First-principles data

r2SCAN ΔSCF on r2SCAN+rVV10 geometries predicts that a surface Zn atom (bonded to 3 O, and to S of the adsorbate; 1.3 Å below the adsorbate-free surface's top heavy atom; one of 2 alike) beside the adsorbed product of the step OH* + EtSH → SEt* + H2O on hydroxylated w-ZnO(0001) with a bridging OH coverage of 5.6 nm⁻² (adsorbate coverage of 0.92 per nm²) (remark: its lab check passed, but had no case like this; the slab has an unscreened polarization field; the product may have lower forms) has a Zn 2p3/2 final-state shift vs. the substrate line of -0.15 eV.